At the LAK on r²SCAN geometries level, an O atom (bonded to 4 In; 2.75 Å from the defect) at an O vacancy with one H 2.5 Å away (charge -1; as H on metal; the missing O was bonded to 3 In; the metals nearest to the vacant site are In at 1.7 Å, In at 2.0 Å, In at 2.5 Å, In at 3.3 Å and In at 4.0 Å) in amorphous In2O3 (remark: such values missed their lab check; a learned potential made the glass; it may ionize in a larger cell; metals trap two of the electrons, and in HSE06 such forms are almost never as stable as charge +1; the sign means little, as η is near 1) shows a quadrupole coupling C_Q of ¹⁷O of -3.65 MHz.
At the LAK on r²SCAN geometries level, a hydroxyl's H at interstitial H (charge +1) in non-crystalline In–Ga–Zn oxide with [In]:[Ga]:[Zn] = 3:2:1 (remark: such values missed their lab check, which had only other elements; a learned potential made the glass; some sites include a lasting rearrangement of the glass) shows a size of the quadrupole coupling C_Q of ²H (mean over the 8 sites where its O is bonded to 2 In and 1 Ga) of 0.232 MHz, a size of the quadrupole coupling C_Q of ²H (mean over the 4 sites where its O is bonded to 2 In and 1 Zn) of 0.243 MHz and a size of the quadrupole coupling C_Q of ²H (mean over the 5 sites where its O is bonded to 1 In and 1 Ga) of 0.195 MHz.
According to r²SCAN+rVV10, a vacuum-separated ZrO₂ (001) slab containing 6 cation planes and constructed from the antipolar orthorhombic structure (space group Pbca) (indexed on a 10.1 × 5.3 × 5.1 Å cell, with 2 H2O taken up on each face per 53 Å² cell) (remark: not checked against measurements; the bare film is only metastable; sensitive to the arrangement of H) has a change in ionisation energy from the bare film (from the bulk band edge, mean of both faces) of -0.76 eV.
According to r²SCAN, an O atom (bonded to 2 In and 1 Ga; 3.43 Å from the defect) at interstitial H (charge +1; as a hydroxyl; nearest metals Zn at 2.4 Å, In at 2.6 Å, In at 2.7 Å, In at 2.8 Å and In at 3.4 Å) in non-crystalline In–Ga–Zn oxide with [In]:[Ga]:[Zn] = 3:1:1 (remark: such values missed their lab check; a learned potential made the glass) has a quadrupole coupling C_Q of ¹⁷O of 5.24 MHz and a field-gradient asymmetry η of 0.60.
According to r²SCAN, N replacing O near the interface of an amorphous HfO₂ layer on amorphous InGa₃Zn₂O₈ (1.9 Å into the amorphous HfO2 from interface 1, at a site bonded to 3 Hf + 1 Zn) (remark: one site in one model; one charge is only metastable; includes a wider rearrangement of the stack; not converged with the cell's size; the same calculation in HSE06 missed its lab check) has a transition level above valence band of amorphous InGa3Zn2O8 (+4/+3) of 2.18 eV, a transition level above valence band of amorphous InGa3Zn2O8 (+4/-1) of 1.84 eV and a transition level above valence band of amorphous InGa3Zn2O8 (+3/+2) of 2.32 eV.
At the HSE06 on r²SCAN geometries level, an H atom (neighbours Ga at 1.54 Å (which has 3 O); nearest O at 2.61 and 2.86 Å) at an O vacancy holding one H (charge -1; as H on metal; the missing O was bonded to 3 Ga; nearest metals Ga at 1.8 Å, Ga at 1.8 Å, Ga at 1.9 Å, Zn at 3.6 Å and Ga at 3.6 Å) in amorphous Ga-Zn-O with Ga:Zn = 5:1 (remark: such values missed their lab check, which had only other elements; a learned potential made the glass; metals trap two of the electrons) shows a quadrupole coupling C_Q of ²H of 0.080 MHz and a field-gradient asymmetry η of 0.07.
According to PW6B95-D3(BJ)//ωB97X-D3(BJ), the gas-phase oxidative addition of HF to Rh(Me-amd)(CO) to give RhH(Me-amd)F(CO) (Me-amd: N,N'-dimethylacetamidinate) (remark: the same calculation in ωB97M-V missed its lab check on activation energies) has an activation enthalpy at 298 K (from separated reactants, singlet path) of 12.7 kJ/mol.
According to TASK on r²SCAN geometries, GaAs (F-43m) with Pb on 1.56% of the Ga sites (3.4×10²⁰ cm⁻³) (periodic array of neutral dopants, at the undoped r2SCAN lattice, no spin-orbit coupling) (remark: not checked against measurements) has a shift of the valence band edge on doping (aligned at the host's cores) of 0.005 eV, a spectral weight kept by the valence band edge of 99 %, a share of the valence band edge on Pb of 0.7 % and a spin splitting of the valence band edge (minority minus majority) of 0.012 eV.
According to RPBE ΔSCF on r²SCAN+rVV10 geometries, a Cl atom (bonded to 3 Pt of the surface; one of 2 alike) of the adsorbed product of the step TiCl3* → TiCl2* + Cl* (earlier: TiCl4 dissociates at its bond to Cl) on adsorbate-free Pt (111) facet (coverage 0.94 per nm²) (remark: not checked against measurements; the program warned about the relaxation's electronic state; the product may have lower forms) has a core-level Cl 2p3/2 binding-energy shift (relative to Cl bonded to Ti in gaseous TiCl4, after adding the adsorbate-free surface's work function) of -1.98 eV.
At the r²SCAN level, a Zn atom (bonded to 4 O and 1 H; to 4 O without the defect; 2.22 Å from the defect) at an O vacancy with one H 4.0 Å away (charge -1; as H on metal; the missing O was bonded to 2 Ga and 2 Zn; the metals nearest to the vacant site are Ga at 1.3 Å, Zn at 1.8 Å, Zn at 2.0 Å, Zn at 3.1 Å and Ga at 3.6 Å) in amorphous In-Ga-Zn oxide (In:Ga:Zn = 1:3:6) (remark: not checked against measurements; a learned potential made the glass; metals trap two of the electrons, and in HSE06 such forms are almost never as stable as charge +1; includes a lasting rearrangement of the glass; without the cell's charged background, about 0.2 eV higher per unit of positive charge; with the core hole its sign may differ) shows an initial-state Zn 1s binding-energy shift (relative to its element's mean in the defect-free film) of -0.05 eV and an initial-state Zn 1s binding-energy shift (relative to the same atom without the defect) of -0.02 eV.
At the r²SCAN+rVV10 level, a Zr atom (in a molecule with no bond to the surface; bonded to 4 N) of intact adsorbed Zr(NEtMe)4 on low-cristobalite SiO₂ (101) facet terminated by single silanols at 4.9/nm² (coverage 0.61 per nm²) (remark: at best metastable, as a reacted form is lower) shows a shortest bond length Zr-N of 2.03 Å, a longest bond length Zr-N of 2.19 Å and a height above the adsorbate-free surface's top heavy atom of 3.2 Å.
At the r²SCAN+rVV10 on rev-vdW-DF2 geometries level, an ordered monolayer of the thiol C10H5F17S (R-SH → RS* + H*, R = 1H,1H,2H,2H-perfluorodecyl, H* on a surface anion) on bare tetragonal SrTiO3(001), TiO2-ended (2.2 molecules per nm², 2 per cell) (remark: this kind of calculation missed its lab check; such changes were mostly too negative) shows a change in work function on coating (the step in the vacuum level, with no band bending) of 0.73 eV.